Simulation summary

orthorhombic LiEuGdTe3 [Pnma] by PBE+U -> volume 31.4 Å³/atom
cubic La3GaN4 [Pm-3m] by PBEsol -> volume 16.6 Å³/atom
hexagonal Hf3Al3C5 [P6_3/mmc], ε_biax = +0.5% in the (0001) plane by PET-OMAD-S (machine-learned potential) -> energy relative to the unstrained cell 0.863 meV/atom, mean in-plane stress, positive in tension 2.338 GPa
orthorhombic Pb2AlNbO6 [Pmm2], ε_biax = -1.5% in the (001) plane by HSE06@PBE -> computed band gap 3.06 eV